Computed values

Sn4 Te10 V1 [P-3m1, No. 164], ε_[11-20] = -3%, uniaxial by rVV10 → average DOS within approximately ±0.4 eV of the Fermi level 0.750 states/eV per atom, degree of spin polarisation around EF 20.51 %, maximum site-projected spin moment 1.952 μ_B, E_strain 0.263 meV per atom, uniaxial tensile stress (negative in compression) -0.130 GPa
Sc3Hf2TaCo6 [Cmmm] by optB88-vdW → average DOS within approximately ±0.4 eV of the Fermi level 0.816 states/eV per atom, degree of spin polarisation around EF 6.29 %, maximum site-projected spin moment 0.795 μ_B
O3 Pb1 W1 [Cmmm, No. 65] by r2SCAN → average DOS within approximately ±0.4 eV of the Fermi level 0.412 states/eV per atom
Zr2MnIr2CuAl2 [Fmm2] by optB88-vdW → average DOS within approximately ±0.4 eV of the Fermi level 0.531 states/eV per atom